We ran DD-RSH-CAM on a molybdenum interstitial defect (Mo_i) in cubic Sc2O3 and found that its shortest Mo–O bond length, q = +6 is 1.85 angstrom, its shortest Mo–O bond length, q = +5 is 1.84 angstrom, its shortest Mo–O bond length, q = +4 is 1.94 angstrom, its shortest Mo–O bond length, q = +3 is 2.07 angstrom, its shortest Mo–O bond length, q = +2 is 2.11 angstrom and its shortest Mo–O bond length, q = +1 is 2.16 angstrom. When N on Si's site next to Sn on Si's site in diamond cubic Si (space group Fd-3m) (net spin 0 μB at charge +1 and 1 μB at charge 0) is calculated with HISS + one-dimensional multiphonon theory with HSE06 coupling (remark: such values missed their lab check badly, and real capture can be far faster), the direct nonradiative multiphonon hole capture cross section at room temperature, initial charge state 0 is 8.1e-20 cm². We ran DFT (PBEsol) on a (110) MgO/ZnO superlattice in the rock-salt structure (repeating sequence of 1 then 1 cation planes, unstressed cell) (remark: not checked against measurements) and found that its total energy referenced to 0.5 NaCl-type MgO plus 0.5 wurtzite-type ZnO is 95.8 meV per formula unit. We ran r²SCAN on HSE06 geometries on a gallium–lanthanum defect pair (Ga_Hf–La_Zr) in HfZrO4 (space group Pc, #7) (polar orthorhombic phase, Hf and Zr in alternate (001) planes, charge -1, spin 1/2, about C1 symmetry, nucleus: O with 2 Zr at 2.05 to 2.16 Å and 1 Hf at 2.13 Å, 2.68 Å from the atom with the most spin) (remark: this charge is never the stable one; in a test radical the isotropic part was over 25% off the all-electron value) and found that its isotropic part of the ¹⁷O hyperfine tensor is -3.22 MHz and its anisotropic ¹⁷O hyperfine coupling constant b (A∥ = a + 2b) is -3.73 MHz. When the reaction Al-O + H2O → Al-OH + H-O of one molecule with one Al-O bond in LaAlO3 with an amorphous structure (one typical scissile bond of 1.75 Å, first coordination shell of the attacked Al: 4 O, of the leaving O: 2 Al, 2 La at 85°, 121° and 126° from the bond) is calculated with r²SCAN on r²SCAN+rVV10 geometries (remark: not checked against measurements; a learned potential made the glass; other bonds change too; the search is unsure in glasses with a metal), the ΔE(free molecule + empty glass → pre-reaction complex) is 0.69 eV. When an ordered monolayer of the alkyne C10H18 (R-C≡CH → RCC* + ½ H2, R = octyl) on clean (110) facet of NiAl is calculated with r²SCAN+rVV10 on rev-vdW-DF2 geometries (remark: not checked against measurements; a small difference, which magnifies errors), the reaction energy ΔEr per molecule inserted into the monolayer (from 3.46 to 4.33 molecules/nm², negative if downhill) is -3.0 eV. When a hafnium–hydrogen defect pair (Hf_Al–H_i) in w-AlN (charge -1, spin 1/2, about C1 symmetry, nucleus: N with 4 Al at 1.86 to 1.91 Å, 3.62 Å from the atom with the most spin) is calculated with r²SCAN on HSE06 geometries (remark: in a test radical the isotropic part was over 25% off the all-electron value), the isotropic ¹⁴N hfcc is 29.0 MHz and the ¹⁴N anisotropic hyperfine constant b (A∥ = a + 2b) is 1.89 MHz. We ran DFT (PBEsol) on a substitutional platinum impurity (Pt_Fe) in bcc Fe (space group Im-3m, #229) (remark: the same calculation in RPBE missed its lab check) and found that its defect relaxation volume is 7.5 Å^3, its dE_f/dε for biaxial strain in the (110) plane, tension positive is -131 meV/% and its dE_f/dε (uniaxial stress ∥ [100], tensile ε > 0) is -32 meV/%. When a cobalt-on-aluminum substitution (Co_Al) in alpha-Al2O3 (space group R-3c, #167) (spin state with total moment 0 μB for defect charge 0 and 1 μB for defect charge -1, metastable form of the defect at charge -1) is calculated with HISS (remark: a lower electronic state was found; from an extrapolated curve; such barriers missed their lab check, and real ones can be far lower), the classical electron capture barrier at charge 0 from the configuration coordinate diagram is 2.13 eV. We ran r²SCAN on r²SCAN+rVV10 geometries on reacted TaCl5 (split into Cl4Ta (on Ga and O) and Cl (on Ga)) on pristine (010) facet of β-phase Ga2O3 (coverage = 0.73/nm2) (remark: the surface is metastable, as it has a lower form; other products may be lower) and found that its adsorbate-induced vacuum level shift relative to the adsorbate-free surface is 0.21 eV. We ran TASK on an O vacancy with added S near the interface of amorphous Al2O3 on amorphous InGa3Zn2O8 (0.7 Å into the amorphous Al2O3 from interface 1) (remark: one site in one model; the passivant doesn't stay bonded at the defect; the defect moves or rebonds away from this site; includes a wider rearrangement of the stack; an unsure charge correction; its depth differs with its charge; the same calculation in HSE06 missed its lab check) and found that its E(+6/+2) − EV, with EV of amorphous InGa3Zn2O8 is 0.66 eV. When a Si atom (bonded to 4 Si at 2.34 to 2.36 Å; 3.8 Å from the defect's centre; 6.5 Å into the Si from the other interface) at a Si vacancy (charge -1; spin moment 1 μB; 8.6 Å into the Si from the interface) in a stack of SiO2/Si(110) interface is calculated with HSE06 hybrid DFT (remark: one small model of the interface), the ground-state intrinsic atomic orbital (IAO) charge on the silicon atom is 0.01 e. We ran rev-vdW-DF2 on the surface step RuF5* + AlH3* → AlH3F* + RuF4* on the Al/Ru-terminated (110) face of RuAl and found that its breaking Ru-F bond distance at the TS is 2.17 angstrom, its fluorine-aluminum distance in the activated complex (bond being formed) is 2.41 angstrom, its imaginary frequency of the transition state (magnitude, rigid slab) is 49 cm⁻¹ and its net charge on the adsorbate at the saddle point (Bader partitioning) is -1.71 e. We ran RPBE on rescaled r²SCAN geometries on S trapped at a vacancy of Al in AuAl2 (space group Fm-3m) (S next to 4 Au and 6 Al, including the vacancy's formation, S taken from S2 gas, removed Al referred to the pure element) (remark: not checked against measurements) and found that its heat of solution without zero-point correction is 1.25 eV and its heat of solution with the ZPE correction calculated in r2SCAN is 1.26 eV. We ran r2SCAN meta-GGA on Ni at the (11-24)[1-100] symmetric tilt grain boundary in hcp Ru (substituting for Ru 1.8 Å from the boundary plane, one solute atom per 0.65 nm²) (remark: this method missed its lab check) and found that its energy change on moving the solute from a substitutional site in bulk Ru to the segregation site is -0.09 eV. We ran HSE06 ΔSCF on r²SCAN+rVV10 geometries on a Cl atom (bonded to C of the surface) of reacted SiCl4 (split into Cl3Si (on C) and Cl (on C)) on clean diamond(100)-(2×1) surface with symmetric dimers (coverage = 0.99/nm2) (remark: its lab check passed, but had no case like this; other products may be lower) and found that its binding energy Eb of the chlorine 2p3/2 level with respect to the vacuum level of the surface without adsorbates (calibrated to one measured line) is 205.07 eV. When a carbon-on-oxygen substitution (C_O) in o-HfO2 (space group Pca21, #29) (3-fold Hf-coordinated O site, mean distance 2.10 Å, total magnetic moment 1 μB for q = +1 and 0 μB for q = 0, metastable configuration for q = +1) is calculated with r²SCAN + one-dimensional multiphonon theory with HSE06 coupling (remark: other routes probably dominate; depends on where the coupling is taken; such values missed their lab check badly, and real capture can be far faster), the direct NMP electron capture cross section, 300 K, charge state +1 is 1.1e-20 cm². When an O atom (bonded to 3 In and 1 Zn; 3.52 Å from the defect) at interstitial H (charge -1; as a hydroxyl; nearest metals In at 2.3 Å, Zn at 2.5 Å, In at 2.5 Å, In at 2.7 Å and Zn at 3.0 Å) in amorphous In-Ga-Zn oxide (In:Ga:Zn = 5:1:3) is calculated with r2SCAN meta-GGA (remark: not checked against measurements; a learned potential made the glass; metals trap two of the electrons, and in HSE06 such forms are almost never as stable as charge +1; includes a lasting rearrangement of the glass; without the cell's charged background, about 0.2 eV higher per unit of positive charge; with the core hole its sign may differ), the O 1s XPS binding energy shift (initial-state approximation) referenced to the mean of all O sites in the defect-free film is 0.16 eV and the initial-state O 1s core-level shift (CLS) from the same atom's binding energy in the pristine structure is 0.07 eV. When an unsupported (101) thin film of I41/amd anatase TiO2 with a thickness of 4 metal-atom layers (2×1 cell, 1 × (3 O replaced by 2 N) on each face per 39 Å² cell) is calculated with r²SCAN+rVV10 (remark: not checked against measurements), the surface stress component parallel to the 7.55 Å lattice vector (positive = tensile) is 2.58 N/m, the surface stress component perpendicular to the 7.55 Å axis (positive in tension) is 0.07 N/m and the unsigned shear surface stress along the cell's 7.55 Å side is 0.09 N/m. When a free-standing 0.47 nm diameter [100] nanowire of PtAl2 (space group Fm-3m) (6 atoms per repeat, as Al4Pt2, 300 K, current along the wire) is calculated with PBEsol + non-self-consistent spin-orbit coupling on rescaled r²SCAN geometries (remark: not checked against measurements; gapped, so only thermal carriers conduct and the value is very unsure), the ballistic conductance Gb is 1.20 G₀, the conductance per unit cross-section in the ballistic limit is 0.536 ×10¹⁵ S/m², the per-area ballistic conductance ratio (G/A)/(G/A)_bulk is 0.616 and the fraction of bulk conductivity at the same constant scattering time is 0.304. When a C atom (in CH2; bonded to 2 H, and to 3 Ta of the surface) of reacted SiMe3(NMe2) (split into C4H12NSi (on Ta), CH2 (on Ta) and H (on Ta)) on bare θ-TaN(0001), ending in Ta (coverage 1.12 per nm²) is calculated with r²SCAN on r²SCAN+rVV10 geometries (remark: the surface is metastable, as it has a lower form; other products may be lower), the Q_Bader of C (ground state) is -1.03 e, the Q_Bader of C (final state, incl. core-hole charge) is -1.43 e and the adsorbate Bader electron gain in the core-hole state (overstates charge transfer) is 0.79. When solid C4H14B2Cl6N2Si2 (SMILES C[Si](C)(Cl)[NH+]1[B-](Cl)(Cl)[NH+]([Si](C)(C)Cl)[B-]1(Cl)Cl) (crystal type: molecular, space group: Pbca, formula units per cell: 4) is calculated with r²SCAN+rVV10//rev-vdW-DF2 (remark: the same calculation in rev-vdW-DF2 missed its lab check on differences between like compounds), the sublimation energy excluding zero-point and thermal contributions is 119.5 kJ/mol and the solid-to-gas enthalpy change at 298 K is 115.8 kJ/mol. When a Ga atom (bonded to 4 O at 1.79 to 1.99 Å) in non-crystalline In–Ga–Zn oxide with [In]:[Ga]:[Zn] = 2:3:1 (quenched, defect-free, sample ID 6) is calculated with r2SCAN meta-GGA (remark: such values missed their lab check; a learned potential made the glass; the sign means little, as η is near 1), the ⁷¹Ga quadrupolar coupling constant C_Q is -19.4 MHz and the EFG tensor asymmetry is 0.97. When an O atom (bonded to 4 In; 3.50 Å from the defect) at an O vacancy holding two H (charge +2; as one H on metal and a hydroxyl; the missing O was bonded to 2 In and 1 Zn; nearest metals Zn at 1.8 Å, In at 2.2 Å, In at 2.5 Å, In at 3.4 Å and In at 3.4 Å) in non-crystalline In-Zn oxide of metal composition In:Zn = 5:1 is calculated with r2SCAN meta-GGA (remark: not checked against measurements; a learned potential made the glass; without the cell's charged background, about 0.2 eV higher per unit of positive charge; with the core hole its sign may differ), the O 1s XPS binding energy shift (initial-state approximation) referenced to the mean of all O sites in the defect-free film is 0.37 eV and the initial-state O 1s core-level shift (CLS) from the same atom's binding energy in the pristine structure is 0.07 eV.